DFT results

Y4IrCuZn2 in R-3m
functional: PET-MAD-S 1.6 (machine-learned potential)
energy of formation: -0.52 eV per atom

MnFeAlAs in P21, #4, -1% uniaxial strain along [100]
functional: LDA
density of states within about 0.2 eV of the Fermi level: 0.834 states/eV per atom
spin polarisation near the Fermi level: -29.73 %
largest spin moment on one atom: 1.816 μB

antimony selenide iodide in Pnma, #62, -0.5% uniaxial strain along [100]
functional: PBE+D3(BJ)
calculated smallest direct gap: 1.354 eV

CuSnO2 in P4mm, #99, at 2 GPa
functional: r2SCAN+rVV10
density of states within about 0.2 eV of the Fermi level: 0.382 states/eV per atom
mean Fermi velocity: 3.908 10⁵ m/s

WVN2 in P4/mmm, #123
functional: MACE-MPA-0 (machine-learned potential)
elastic constant C11: 417.7 GPa
elastic constant C12: 441.7 GPa
elastic constant C13: 153.9 GPa
elastic constant C33: 618.1 GPa
elastic constant C44: 10.72 GPa

Ga4P2AsSb in Cm, #8
functional: GFN1-xTB (tight binding)
lowest optical phonon at the zone centre (negative if imaginary): 37.74 cm⁻¹

In3Tl2AlSb6 in C222, #21
functional: SevenNet-0 (machine-learned potential)
volume: 36.4 Å³ per atom

Ag5PdSn2 in Pm, #6
functional: r²SCAN
density of states within about 0.2 eV of the Fermi level: 0.297 states/eV per atom

MoSeTe in P-6m2
functional: LDA
volume: 21.4 Å³ per atom

BaHfH6 in R-3m
functional: GGA-PBE
lattice constant a: 3.604 Å
lattice constant c: 19.65 Å
density: 7.253 g/cm³
mean distance to the nearest neighbour: 2.041 Å
shortest distance from Hf to its first shell of neighbours: 1.963 Å
longest distance from Hf to its first shell of neighbours: 2.180 Å

TiHf2NbSi4 in Pmmm, #47
functional: GGA-PBEsol
volume: 15.9 Å³ per atom

Nb3P in I-42m, #121, at 5 GPa
functional: GGA-PBEsol
volume: 15.7 Å³ per atom

AlInGa2O6 in P-3m1, #164
functional: HSEsol
calculated smallest direct gap: 3.882 eV

K2AgSbBr6 in Fm-3m, at 4 GPa
functional: r²SCAN
volume: 30.7 Å³ per atom

In2NP in R3m, #160
functional: PET-OMAD-S (machine-learned potential)
volume: 20.2 Å³ per atom

ScSb3Se3Te3 in R3m, #160
functional: PBE+D3(BJ)
volume: 28.0 Å³ per atom

RbKAl2H8 in Cmmm, #65
functional: r2SCAN+rVV10
lowest optical phonon at the zone centre (negative if imaginary): 40.29 cm⁻¹

Ga6N3P2As in P3m1, -1.2% biaxial strain in the (0001) plane
functional: r²SCAN
density of states within about 0.4 eV of the Fermi level: 0.059 states/eV per atom
energy relative to the unstrained cell: 3.672 meV/atom
mean in-plane stress, positive in tension: -2.976 GPa

Ge3SiO8 in P2, #3
functional: PET-OMat-S (machine-learned potential)
volume: 9.1 Å³ per atom

AuLiGa2 in Fm-3m, #225
functional: GGA-PBE
lowest optical phonon at the zone centre (negative if imaginary): 98.02 cm⁻¹

Zr2NiZnAl2 in C2/m, #12
functional: LDA
density of states within about 0.2 eV of the Fermi level: 0.743 states/eV per atom

TaSi2C3 in P3m1
functional: GGA-PBEsol
density of states within about 0.4 eV of the Fermi level: 0.262 states/eV per atom

ZrSSe, nanosheet
functional: revTPSS
electron affinity: 5.24 eV

cobalt monosilicide in Pmmn, #59
functional: GGA-PBEsol
lattice constant a: 2.705 Å
lattice constant b: 3.393 Å
lattice constant c: 4.742 Å
density: 6.640 g/cm³
mean distance to the nearest neighbour: 2.322 Å
shortest distance from Co to another atom: 2.322 Å
measured: CoSi (B20, P213): density = 6.5 g/cm³